diffusion Monte Carlo on cohesion (with LDA's fixed nodes, against r2SCAN) gives Rb₂LiScBr₆ in Fm3̄m, No. 225 a correction by diffusion Monte Carlo to the cohesive energy of 0.15 eV per atom.